Computed values

With HSE06, we obtain for a (11-20)-oriented CuPt-type InGaAs2 surface (8.3 Å thick film) an E_vac − E_CBM of 3.60 eV. With PET-OMat-S (machine-learned potential), we obtain for MoCoNiSi3 in R3m an isotropic shear modulus μ (Hill approximation) of 63.35 GPa, a VRH-averaged elastic modulus E of 169.0 GPa, an elastic tensor component C11 of 239.6 GPa, an elastic tensor component C12 of 117.2 GPa, an elastic tensor component C13 of 140.1 GPa and an elastic tensor component C33 of 260.8 GPa. With PET-OMAD-S (machine-learned potential), we obtain for MgCdAlIn3S8 in R3m a transverse sound velocity vt of the polycrystalline aggregate of 2.436 km/s and a Debye characteristic temperature from elastic data of 292.6 K. With r2SCAN, we obtain for a (0001)-oriented 4H-germanium surface (13.3 Å thick hydrogen-passivated film) a calculated lowest direct band-gap energy E_dir of 0.408 eV.